DFT results

HSE06 on r2SCAN+rVV10 geometries gives an isolated Al2O3(100) slab of 6 cation layers built from the θ phase (C2/m) (indexed on a 11.8 × 2.9 × 5.6 Å cell, in-plane lattice relaxed, with areas as cut, bare) (remark: not checked against measurements; the k-mesh can miss a band edge) an electron affinity measured from the bulk EC to the mean of the two surface vacuum levels of 1.21 eV.
r2SCAN+rVV10 gives the reaction O-H* + SiPh(OMe)3 → O-Si(OMe)3* + C6H6 (first ligand exchange) on hydroxylated (101) surface of α-cristobalite SiO2, 4.9 OH nm⁻², all single silanols (1.63 nm² cell) a net charge of the reacting O atom from Bader analysis of the transition state of -1.54 e, a net charge of the reacting H atom from Bader analysis of the transition state of 0.43 e, a net charge of the reacting Si atom from Bader analysis of the transition state of 3.25 e and a net charge of the reacting C atom from Bader analysis of the transition state of -0.66 e.
LAK on r2SCAN geometries gives an O atom (bonded to 4 In at 2.17 to 2.24 Å) in amorphous In-Ga-Zn oxide (In:Ga:Zn = 4:2:3) (defect-free, quenched sample 2) (remark: such values missed their lab check; a learned potential made the glass) a C_Q(¹⁷O) of -1.98 MHz.
r2SCAN+rVV10 predicts that the reaction Ru(tmm)(CO)3 → C7H5O3Ru* + H* (by C-H scission; Ru(tmm)(CO)3 = tricarbonyl(trimethylenemethane)ruthenium) at a full inhibitor layer of aniline (bound by aniline → C6H6N* + ½ H2; 2.0 per nm²), less one molecule per cell, on bare Co(0001) surface (1.47 nm² cell) (remark: not checked against measurements; other bonds change too; the inhibitors move aside, over an unknown barrier) has an energy of the adsorbed products relative to the separated reactants of -3.02 eV.
r2SCAN+rVV10//rev-vdW-DF2 predicts that the Langmuir–Hinshelwood reaction H2O* + Cl* → HCl* + OH* on the Si termination of PtSi(011) (axis convention b < a < c) (remark: the same calculation in rev-vdW-DF2 missed its lab check; a lower minimum lies just before the saddle; the top lies below the separated reactants or products) has an energy barrier measured from the isolated adsorbed reactants of 0.40 eV.
r2SCAN+rVV10 on rescaled rev-vdW-DF2 geometries gives the N_Ta defect 1.3 Å beneath the Al-terminated (110) surface of Al3Ta (N relaxes off the site) (remark: the same calculation in rev-vdW-DF2 missed its lab check on pure metals) a substitutional impurity formation energy (μ_N set by gaseous NH3 minus 3/2 H2, μ_Ta by bulk solid Ta) of 2.59 eV and a solute segregation energy (zero at the corresponding site 4.0 Å deep, negative where this site is more stable) of 0.15 eV.
LAK on r2SCAN geometries predicts that As-doped 4H-SiC (P6₃mc, 0.781% of C sites substituted, 3.8×10²⁰ cm⁻³) (periodic array of neutral dopants, site beside 4 Si (hexagonal), at the undoped r2SCAN lattice, site symmetry 3m, no spin-orbit coupling) (remark: not checked against measurements; another form is close in energy, and other methods may prefer it) has a Fermi level position above the CBM (pristine host, same electron density, compensating jellium) of 0.207 eV.
LAK on r2SCAN geometries gives an O atom (bonded to 1 Ga and 2 Zn; 3.25 Å from the defect) at an O vacancy holding one H (charge -1; as H on metal; the missing O was bonded to 1 In and 2 Zn; nearest metals Zn at 1.8 Å, In at 2.1 Å, Zn at 2.8 Å, Zn at 2.8 Å and Zn at 3.0 Å) in amorphous 1:3:6 indium-gallium-zinc oxide (remark: such values missed their lab check; a learned potential made the glass; it may ionize in a larger cell; metals trap two of the electrons, and in HSE06 such forms are almost never as stable as charge +1) a C_Q(¹⁷O) of 4.88 MHz.
HSE06 predicts that the point defect Ru_{Mo} in 2H-MoTe2 has a nearest-neighbour Ru–Te distance, charge state +1 of 2.60 angstrom, a Δr(Ru) from the lattice site, q = +1 of 0.22 angstrom, a nearest-neighbour Ru–Te distance, charge state 0 of 2.57 angstrom, a Δr(Ru) from the lattice site, q = 0 of 0.34 angstrom, a nearest-neighbour Ru–Te distance, charge state -1 of 2.58 angstrom and a Δr(Ru) from the lattice site, q = -1 of 0.36 angstrom.
r2SCAN+rVV10 predicts that one Xe atom in Si22C22O33H66 supercell representing low-k OSG (SiCOH) with one terminal methyl per Si (at one cell's bottleneck, centred 0.87 Å from the nearest atom of the undisturbed glass, closest contact Xe to H 2.90 Å) (remark: not checked against measurements; the glass is a bond-switching model; a lower path may be missing) has a permeation energy barrier ΔE_perm (top of the easiest pathway through the glass, with the free gas as zero) of 0.44 eV, an energy barrier for diffusion along the easiest path through the glass (highest point minus lowest-energy site) of 0.72 eV and a ΔE_ZPE for the barrier to permeation of 0.01 eV.
ωB97M-V//ωB97X-D3(BJ) gives the gas-phase electron-impact dissociative ionization SnCl2(OH)2 + e⁻ → OH⁺ + SnCl2(OH) + 2e⁻ (remark: not checked against measurements) a thermodynamic threshold (T = 0 K) of 16.61 eV.
LAK on r2SCAN geometries gives an O atom (bonded to 2 In and 1 Ga; 2.78 Å from the defect) at interstitial H (charge +1; as a hydroxyl; nearest metals In at 2.6 Å, In at 2.6 Å, In at 3.0 Å, In at 3.1 Å and In at 3.2 Å) in amorphous 10:1:1 indium-gallium-zinc oxide (remark: such values missed their lab check; a learned potential made the glass; includes a lasting rearrangement of the glass) a C_Q(¹⁷O) of 4.32 MHz.